Crystal  Symmetry  Case  Functional  Remark  Result
Ca10LiIn  P-1  -  r2SCAN+SOC  doubtful: it includes the strain energy of another functional's geometry  mixing enthalpy with respect to C2/m Ca5In and C2/m Ca5Li -1.773 meV atom⁻¹
MnC6N6H8O2  C2/m  V_H^0 (site 2 of 3), supercell of 46 atoms  HSE06  -  calculated widest band gap in the vicinity of the Fermi level 2.590 eV; calculated energy separation between the highest filled and lowest empty states 2.590 eV; net μ_spin per cell 9 μ_B; maximum spin magnetic moment on a single atom 4.429 μ_B
cesium dibromoiodate(I)  R-3m  (10-10)-oriented surface, 14.8 Å slab  SevenNet-l3i5 (machine-learned potential)  -  surface energy per unit area 0.04 J/m2
Au6Ag2Zn3  C2/m  (100)-oriented surface, 4.6 Å slab  HSE06  -  calculated bandgap energy 0.00 eV